Simulation summary

With DFT-PBEsol, we obtain for the Y_{Ba} defect (8-fold site) in Ba₆Ni₅O₁₅ (R32) (1 in 6) (remark: doubtful) a calculated widest gap near the Fermi level of 0.245 eV.